Computed values

| crystal | functional | result |
|---|---|---|
| Ge hopping along Si⁰-Si²⁺-O at a Si(110)/SiO2 interface, model D (entry 25: Si-Si 2.35 Å, Si-O-Si 134°) at -0.1% strain | HSE06 (CP2K, on a learned potential's structure, mesh: 2) | formation energy with respect to the atom in crystalline silicon 2.26 eV |
| Si hopping along Si⁰-Si²⁺-O at a rough Si(001)/SiO2 interface (entry 30: Si-Si 2.35 Å, Si-O-Si 144°) | HSE06 (CP2K, on relaxed structures) | formation energy with respect to the atom in crystalline silicon 4.33 eV |
| Li hopping along O-Si⁴⁺-O in amorphous SiO2, model D (around 18: Si-O-Si 116° and 148°) | HSE06 | formation energy with respect to the atom in crystalline silicon -0.28 eV |
| As jump between two O neighbors of Si⁴⁺ in Si(111)/SiO₂ interface model A (site 8, Si-O-Si bond angles of 131° and 117°) | HSE06 (VASP, on relaxed structures, arrangements: 3) | formation energy with respect to the atom in crystalline silicon 3.78 eV |
| As diffusion step at the (001) Si/SiO₂ boundary (structure B, path Si³⁺→O→Ge-substituted Si³⁺ site, across #6, Si-O-Si = 137°) | HSE06 | formation energy with respect to the atom in crystalline silicon 4.18 eV; E_final − E_initial for the jump -0.530 eV |
| O migration along the Si²⁺–Si³⁺–O path at the Si(001)/SiO₂ interface (model B, entry 16, Si–Si distance 2.32 Å, Si–O–Si angle 138°) | HSE06 (CP2K, on a learned potential's structure, auxiliary basis: admm-tz2p) | formation energy with respect to the atom in crystalline silicon -1.95 eV |
| S hopping along Si³⁺-O-Si⁴⁺ at a Si(110)/SiO2 interface, model C (across 12: Si-O-Si 136°) | HSE06 | formation energy with respect to the atom in crystalline silicon 2.88 eV; E_final − E_initial for the jump -0.110 eV; activation barrier Ea for the diffusion jump 0.87 eV |
| Si(III)–NH–Si(III) migration path of P at the Si(110)–SiO₂ boundary (structure G, bridging O replaced by NH, across site 4, Si–O–Si = 125°) | r2SCAN (VASP, relaxed, arrangements: 3) | formation energy with respect to the atom in crystalline silicon 4.52 eV |
| C hopping along Si²⁺-O-Si⁴⁺ at a rough Si(001)/SiO2 interface (across 26: Si-O-Si 159°) | HSE06 | formation energy with respect to the atom in crystalline silicon 4.07 eV; E_final − E_initial for the jump 0.340 eV; activation barrier Ea for the diffusion jump 0.34 eV |
| Ge migration along O-Sn-O (Sn substituting for Si⁴⁺) at the Si(110)/SiO₂ interface under +2.0% strain (model D, around site 16, Si-O-Si angles 129° and 152°) | r2SCAN (VASP, relaxed, arrangements: 6, cutoff ev: 600, force limit: 0.015, mesh: 3) | formation energy with respect to the atom in crystalline silicon 1.15 eV |
| O–Si⁴⁺–NH_O hop of Si at Si(001)/SiO₂ (model A, site 19, θ(Si–O–Si) = 144°, 155°) | HSE06 | formation energy with respect to the atom in crystalline silicon 2.73 eV; E_final − E_initial for the jump 0.830 eV; activation barrier Ea for the diffusion jump 1.98 eV |
| Ar migration along the Si⁰–Si³⁺–O path at a thick Si(001)/SiO₂ interface (model F, entry 7, Si–Si bond length 2.35 Å, Si–O–Si bond angle 131°) | PET-MAD (a learned potential, repeats: 2x1x1) | formation energy with respect to the atom in crystalline silicon -6.20 eV |
| O-to-O hop of magnesium past substitutional Sn on the Si⁴⁺ site in model B of the Si(110)–SiO₂ interface (Si–O–Si bond angles 139° and 128° around site 23) | HSE06 | formation energy with respect to the atom in crystalline silicon -5.08 eV; E_final − E_initial for the jump 2.13 eV; activation barrier Ea for the diffusion jump 2.58 eV |
| B migration along the Si⁰-Si²⁺-O path at the Si(001)/SiO₂ interface under -1.2% strain (model B, entry 29, Si-Si bond length 2.36 Å, Si-O-Si bond angle 143°) | HSE06 | formation energy with respect to the atom in crystalline silicon 2.05 eV |
| antimony diffusion step at the Si(001)/SiO₂ boundary following Si²⁺–Si³⁺–O (entry 6 in structural model B, with Si–Si = 2.32 Å and Si–O–Si = 137°) | HSE06 | formation energy with respect to the atom in crystalline silicon 4.27 eV; E_final − E_initial for the jump -0.650 eV; activation barrier Ea for the diffusion jump 0 eV |